| Crystal | Space group | Theory | Volume [Å³/atom] |
|---|---|---|---|
| Li$_5$ScSn$_6$ | P2/m | r2SCAN | 20.8 |
| B$_3$LaMn$_4$O$_{10}$ | Cm | r²SCAN+U | 11.4 |
| Hf$_4$Ni$_{15}$Sn | P4/mmm | r2SCAN | 12.6 |
| Al$_3$Cr$_2$Fe$_3$ | Immm | r2SCAN | 12.3 |